Computed values

## monoclinic Po3TeCl4 in No. 8
r2SCAN+D3(BJ) results
average Po nearest-neighbor distance: 2.774 Å
average Te nearest-neighbor distance: 2.461 Å